r2SCAN + SOC gives C₁₂H₁₄N₄O₆Zn (P1̄, #2) a valence spin splitting of 0.00 meV, a valence spin splitting coefficient α of 0.00 eV Å, a conduction spin splitting of 0.00 meV and a conduction spin splitting coefficient α of 0.00 eV Å.
r2SCAN+U gives FeIrNiO₆ (P3̄1c, #163) a magnetisation of 0.62 T and a spin polarisation at Fermi level of 67 %.
r²SCAN gives Ba2Ge2Si (C2/m) a plasma frequency of 2.58 eV, a rms Fermi velocity of 4.87 ×10⁵ m/s, a resistivity times mean free path of 40.2 ×10⁻¹⁶ Ω m², a lowest plasma frequency of 1.32 eV, a highest plasma frequency of 3.61 eV and a resistivity times mean free path along best axis of 23.8 ×10⁻¹⁶ Ω m².
r²SCAN predicts that Ni₃Se₂Sn₂ (R3̄m, #166) (remark: metallic, and in good metals electrons carry most of the heat) has a bulk over shear modulus of 2.20, a longitudinal sound speed of 3.97 km/s, a transverse sound speed of 2.11 km/s, a mean sound speed of 2.36 km/s, a Debye temperature of 272 K and a minimum lattice thermal conductivity of 0.68 W/(m K).